Computed values

When substitutional Mo on the Ir site at the 1/2⟨110⟩ 60° dislocation in Ir (space group Fm-3m) (b = 1/2⟨110⟩, line direction ⟨110⟩, slip plane (111), defect spacing of 8.1 Å along the line) is calculated with GGA-PBEsol, the Mo nearest-neighbour distance at the dislocation core is 2.66 Å, the net charge of Mo at the dislocation core from Löwdin population analysis is 0.19 e, the distance from the dislocation core center to the most stable site is 4.7 Å and the excess Voronoi volume of its most stable site in the clean dislocation core is 4.3 %.

When an added Mo atom in a-SiBCN (8% H) (q = +1, ensemble mean over amorphous models, lowest-energy site in each) is calculated with r²SCAN (remark: this method missed its lab check; the glass is a bond-switching model; the guest binds to a flaw of the glass in some cells), the distance from Mo to its nearest neighbor is 2.01 Å.

When an interstitial Mo atom in a-SiOₓ (x = 1.5) (q = 0, ensemble mean over amorphous models, lowest-energy site in each) is calculated with r²SCAN (remark: this method missed its lab check; the glass is a bond-switching model), the distance from Mo to its nearest neighbor is 2.20 Å.

We ran r²SCAN on one additional Mo atom in an amorphous borosilicate network with four B atoms per 15 Si atoms (q = +2, ensemble mean over amorphous models, lowest-energy site in each) (remark: this method missed its lab check; the glass is a bond-switching model) and found that its distance from Mo to its nearest neighbor is 2.17 Å.